[LAK on r²SCAN geometries] amorphous InGaZnO4 cooled from the melt at 270 K/ps, H atom (neighbours Zn at 1.63 Å (which has 3 O), Zn at 2.13 Å (3 O), In at 2.16 Å (5 O); nearest O at 2.63 and 2.78 Å) at an O vacancy holding one H (charge 0; as H on metal; the missing O was bonded to 1 In, 1 Ga and 2 Zn; nearest metals Zn at 1.7 Å, In at 2.1 Å, Ga at 2.3 Å, Zn at 2.4 Å and In at 3.4 Å) (remark: not checked against measurements; a learned potential made the glass; it may ionize in a larger cell; this form is never the stable one in HSE06): isotropic ¹H hyperfine coupling = 125 MHz, principal ¹H hyperfine value (smallest in size) = 118 MHz, principal ¹H hyperfine value (middle in size) = 120 MHz, principal ¹H hyperfine value (largest in size) = 137 MHz
[LAK on r²SCAN geometries] amorphous indium gallium oxide with an atomic In:Ga ratio of 1:1, H atom (neighbours Ga at 1.64 Å (which has 4 O), In at 2.14 Å (5 O); nearest O at 2.49 and 2.56 Å) at an O vacancy holding one H (charge 0; as H on metal; the missing O was bonded to 1 In and 2 Ga; nearest metals In at 1.6 Å, Ga at 2.0 Å, Ga at 2.7 Å, Ga at 3.5 Å and In at 3.7 Å) (remark: not checked against measurements; a learned potential made the glass; this form is never the stable one in HSE06): isotropic ¹H hyperfine coupling = 13.8 MHz, principal ¹H hyperfine value (smallest in size) = 11.9 MHz, principal ¹H hyperfine value (middle in size) = 12.6 MHz, principal ¹H hyperfine value (largest in size) = 17.0 MHz
[LAK on r²SCAN geometries] amorphous In-Ga-Zn-O (In:Ga:Zn = 1:1:2), H atom (neighbours Zn at 1.73 Å (which has 3 O), Zn at 1.96 Å (4 O); nearest O at 2.28 and 2.52 Å) at interstitial H (charge 0; as H on metal; nearest metals Zn at 1.7 Å, Zn at 2.0 Å, Ga at 2.6 Å, Ga at 3.3 Å and In at 3.3 Å) (remark: a learned potential made the glass; the structure isn't a minimum in HSE06; this form is never the stable one in HSE06): isotropic ¹H hyperfine coupling = 743 MHz, principal ¹H hyperfine value (smallest in size) = 742 MHz, principal ¹H hyperfine value (middle in size) = 743 MHz, principal ¹H hyperfine value (largest in size) = 746 MHz
[DFT-r2SCAN] amorphous In-Ga-Zn-O (In:Ga:Zn = 1:3:2), H atom (neighbours Zn at 1.75 Å (which has 4 O); nearest O at 2.31 and 2.40 Å) with the most spin in its sphere at interstitial H (charge 0; as H on metal; nearest metals Zn at 1.7 Å, Ga at 2.8 Å, Ga at 2.8 Å, Zn at 3.0 Å and Zn at 3.1 Å) (remark: a learned potential made the glass; the structure isn't a minimum in HSE06; this form is never the stable one in HSE06): isotropic ¹H hyperfine coupling = 1037 MHz, principal ¹H hyperfine value (smallest in size) = 1035 MHz, principal ¹H hyperfine value (middle in size) = 1036 MHz, principal ¹H hyperfine value (largest in size) = 1040 MHz
[DFT-r2SCAN] amorphous In-Ga-Zn-O (In:Ga:Zn = 1:2:1), H atom (neighbours In at 2.03 Å (which has 5 O); nearest O at 2.65 and 2.72 Å; H at 0.930 Å) at an O vacancy holding two H (charge +1; as H2; the missing O was bonded to 2 In, 1 Ga and 1 Zn; nearest metals Zn at 2.3 Å, In at 2.3 Å, In at 2.5 Å, Ga at 2.5 Å and In at 3.3 Å) (remark: not checked against measurements; a learned potential made the glass; this form is never the stable one in HSE06): isotropic ¹H hyperfine coupling = 238 MHz, principal ¹H hyperfine value (smallest in size) = 224 MHz, principal ¹H hyperfine value (middle in size) = 228 MHz, principal ¹H hyperfine value (largest in size) = 260 MHz
[DFT-r2SCAN] amorphous Ga2O3, H atom (neighbours Ga at 1.56 Å (which has 2 O); nearest O at 2.41 and 2.59 Å) at an O vacancy holding one H (charge 0; as H on metal; the missing O was bonded to 3 Ga; nearest metals Ga at 1.1 Å, Ga at 1.8 Å, Ga at 3.0 Å, Ga at 3.5 Å and Ga at 3.7 Å) (remark: not checked against measurements; a learned potential made the glass; this form is never the stable one in HSE06): isotropic ¹H hyperfine coupling = 319 MHz, principal ¹H hyperfine value (smallest in size) = 316 MHz, principal ¹H hyperfine value (middle in size) = 319 MHz, principal ¹H hyperfine value (largest in size) = 321 MHz
[DFT-r2SCAN] amorphous In-Ga-Zn oxide (In:Ga:Zn = 5:1:6), H atom (neighbours Zn at 1.77 Å (which has 3 O), Zn at 1.78 Å (5 O), Zn at 1.80 Å (5 O); nearest O at 2.40 and 2.46 Å) at interstitial H (charge 0; as H on metal; nearest metals Zn at 1.8 Å, Zn at 1.8 Å, Zn at 1.8 Å, In at 2.9 Å and Zn at 3.3 Å) (remark: a learned potential made the glass; the structure isn't a minimum in HSE06; this form is never the stable one in HSE06): isotropic ¹H hyperfine coupling = 425 MHz, principal ¹H hyperfine value (smallest in size) = 424 MHz, principal ¹H hyperfine value (middle in size) = 425 MHz, principal ¹H hyperfine value (largest in size) = 425 MHz
[LAK on r²SCAN geometries] amorphous In-Ga-Zn-O (In:Ga:Zn = 2:2:1), H atom (neighbours In at 2.27 Å (which has 4 O), In at 2.35 Å (6 O); nearest O at 2.10 and 2.27 Å) with the most spin in its sphere at interstitial H (charge 0; as H on metal; nearest metals In at 2.3 Å, Ga at 2.3 Å, In at 2.4 Å, Ga at 2.4 Å and Ga at 2.9 Å) (remark: a learned potential made the glass; this form is never the stable one in HSE06): isotropic ¹H hyperfine coupling = 1181 MHz, principal ¹H hyperfine value (smallest in size) = 1177 MHz, principal ¹H hyperfine value (middle in size) = 1181 MHz, principal ¹H hyperfine value (largest in size) = 1186 MHz
[DFT-r2SCAN] amorphous In-Zn oxide (In:Zn = 1:3), H atom (neighbours Zn at 1.67 Å (which has 2 O), Zn at 1.77 Å (4 O); nearest O at 2.30 and 2.66 Å) at an O vacancy holding two H (charge +1; as two H on metals; the missing O was bonded to 4 Zn; nearest metals Zn at 1.7 Å, Zn at 2.0 Å, Zn at 2.5 Å, Zn at 3.2 Å and Zn at 3.5 Å) (remark: a learned potential made the glass; the structure isn't a minimum in HSE06; this form is never the stable one in HSE06): isotropic ¹H hyperfine coupling = 370 MHz, principal ¹H hyperfine value (smallest in size) = 369 MHz, principal ¹H hyperfine value (middle in size) = 370 MHz, principal ¹H hyperfine value (largest in size) = 373 MHz
[HSE06 on r²SCAN geometries] amorphous gallium zinc oxide with an atomic Ga:Zn ratio of 1:1, H that isn't a hydroxyl's at interstitial H (charge 0; with a neutral H atom or a hole on O) (remark: a learned potential made the glass; such forms are almost never the stable ones; some sites aren't minima in HSE06; some sites ionize in HSE06): isotropic ¹H hyperfine coupling (mean over 8 sites) = 923 MHz, isotropic ¹H hyperfine coupling (lowest of 8 sites) = 809 MHz, isotropic ¹H hyperfine coupling (highest of 8 sites) = 1135 MHz, scatter (1σ) of the isotropic ¹H hyperfine coupling (over 8 sites) = 102 MHz
[HSE06 on r²SCAN geometries] amorphous In-Ga oxide (In:Ga = 1:2), H atom (neighbours Ga at 1.61 Å (which has 4 O), In at 2.11 Å (3 O); nearest O at 2.44 and 2.56 Å) at an O vacancy holding one H (charge 0; as H on metal; the missing O was bonded to 1 In and 3 Ga; nearest metals Ga at 2.1 Å, In at 2.1 Å, Ga at 2.3 Å, Ga at 2.4 Å and Ga at 3.3 Å) (remark: not checked against measurements; a learned potential made the glass; this form is never the stable one in HSE06): isotropic ¹H hyperfine coupling = 59.7 MHz, principal ¹H hyperfine value (smallest in size) = 49.3 MHz, principal ¹H hyperfine value (middle in size) = 49.7 MHz, principal ¹H hyperfine value (largest in size) = 80.1 MHz
[HSE06 on r²SCAN geometries] amorphous gallium zinc oxide with an atomic Ga:Zn ratio of 1:5, H atom (neighbours Zn at 1.68 Å (which has 3 O), Ga at 1.77 Å (3 O); nearest O at 2.54 and 2.74 Å) at an O vacancy holding one H (charge 0; as H on metal; the missing O was bonded to 1 Ga and 3 Zn; nearest metals Ga at 1.6 Å, Zn at 2.0 Å, Zn at 2.1 Å, Zn at 2.8 Å and Ga at 3.2 Å) (remark: not checked against measurements; a learned potential made the glass; this form is never the stable one in HSE06): isotropic ¹H hyperfine coupling = 205 MHz, principal ¹H hyperfine value (smallest in size) = 199 MHz, principal ¹H hyperfine value (middle in size) = 201 MHz, principal ¹H hyperfine value (largest in size) = 216 MHz
[DFT-r2SCAN] amorphous In-Ga-Zn-O (In:Ga:Zn = 3:1:1), H atom (neighbours Zn at 1.73 Å (which has 3 O), In at 1.90 Å (5 O); nearest O at 2.74 and 2.83 Å) at an O vacancy holding one H (charge 0; as H on metal; the missing O was bonded to 3 In; nearest metals In at 1.9 Å, In at 2.1 Å, In at 2.5 Å, Zn at 2.6 Å and In at 3.6 Å) (remark: not checked against measurements; a learned potential made the glass; this form is never the stable one in HSE06): isotropic ¹H hyperfine coupling = 124 MHz, principal ¹H hyperfine value (smallest in size) = 120 MHz, principal ¹H hyperfine value (middle in size) = 122 MHz, principal ¹H hyperfine value (largest in size) = 130 MHz
[DFT-r2SCAN] amorphous indium gallium oxide with an atomic In:Ga ratio of 1:5, H atom (neighbours Ga at 1.64 Å (which has 4 O), Ga at 1.83 Å (4 O); nearest O at 2.41 and 2.60 Å) at an O vacancy holding one H (charge 0; as H on metal; the missing O was bonded to 3 Ga; nearest metals Ga at 1.7 Å, Ga at 1.9 Å, Ga at 2.2 Å, In at 3.1 Å and Ga at 3.4 Å) (remark: not checked against measurements; a learned potential made the glass; this form is never the stable one in HSE06): isotropic ¹H hyperfine coupling = 13.1 MHz, principal ¹H hyperfine value (smallest in size) = 11.4 MHz, principal ¹H hyperfine value (middle in size) = 12.2 MHz, principal ¹H hyperfine value (largest in size) = 15.8 MHz
[LAK on r²SCAN geometries] amorphous gallium zinc oxide with an atomic Ga:Zn ratio of 5:1, H atom (neighbours Ga at 1.59 Å (which has 3 O), Ga at 1.86 Å (3 O); nearest O at 2.35 and 2.47 Å) at an O vacancy holding one H (charge 0; as H on metal; the missing O was bonded to 3 Ga; nearest metals Ga at 1.8 Å, Ga at 1.9 Å, Ga at 2.3 Å, Ga at 2.9 Å and Ga at 3.3 Å) (remark: not checked against measurements; a learned potential made the glass; this form is never the stable one in HSE06): isotropic ¹H hyperfine coupling = -1.8 MHz, principal ¹H hyperfine value (smallest in size) = 0.9 MHz, principal ¹H hyperfine value (middle in size) = -2.9 MHz, principal ¹H hyperfine value (largest in size) = -3.4 MHz
[LAK on r²SCAN geometries] amorphous In-Ga-Zn-O (In:Ga:Zn = 2:3:1), H atom (no metal; nearest O at 2.39 and 2.41 Å; H at 0.748 Å) at an O vacancy holding two H (charge +1; as H2; the missing O was bonded to 1 In, 2 Ga and 1 Zn; nearest metals Ga at 2.1 Å, Ga at 2.3 Å, In at 2.4 Å, Zn at 2.8 Å and Ga at 3.4 Å) (remark: not checked against measurements; a learned potential made the glass; this form is never the stable one in HSE06): isotropic ¹H hyperfine coupling = 14.6 MHz, principal ¹H hyperfine value (smallest in size) = 11.3 MHz, principal ¹H hyperfine value (middle in size) = 14.2 MHz, principal ¹H hyperfine value (largest in size) = 18.4 MHz